DFT results

compound; symmetry; case; theory; remark; magnetization M [μB per atom]
MgMnPt2; Pmmm; +2.25% [110] uniaxial strain, lateral dimensions fixed; PBEsol; -; 0.0
Cu2GeO4; Fddd; biaxial ε∥ = -1%, (110) plane; r2SCAN+D3(BJ)-ATM; -; 0.0
As2CaMn2; P-3m1; biaxial ε∥ = +2%, (0001) plane; r2SCAN+SOC; not the ground state; 2.0
Nb2ReS8Zr; P3m1; biaxial ε∥ = -1.6%, (0001) plane; HISS; doubtful; 0.2
Al4FeMn3; P4/mmm; +3% (110) biaxial strain, out-of-plane dimension fixed; HSE03; doubtful: it relaxed to a cell whose proportions differ from the given one's by over 8%; 1.7
manganese gallium nitride (Mn3GaN); Pm-3m; -; AM05; -; 1.7
Cu2Te4VY; P2/m; -; HSE06; -; 0.2
Mo2S3Se3Ti; R3; constrained to the Zr2TiS3Se3 lattice; HSE06; -; 0.4
CoCuIn2; Imm2; -; r2SCAN; -; 0.3
CrCu5; Cmmm; -; PBEsol+SOC; not the ground state; 0.6
MnNi5; P4/mmm; -; MGGAC; not the ground state; 1.2
Au2InTi3; P4/mmm; -; PBEsol; -; 0.0